Simulation summary

When Th8Al4H11 [P-42m] is calculated with r2SCAN, the ρλ product along the least favorable axis is 87.4 ×10⁻¹⁶ Ω m².
We ran r2SCAN on Mg$_2$AlB$_6$ [Pbam] and found that its V$_{zz}$ at the Al nucleus is 0.49 ×10²¹ V/m², its Al-site field-gradient asymmetry parameter is 0.17, its magnitude of C$_Q$(Al) is 1.75 MHz and its highest NQR transition frequency for Al is 0.522 MHz.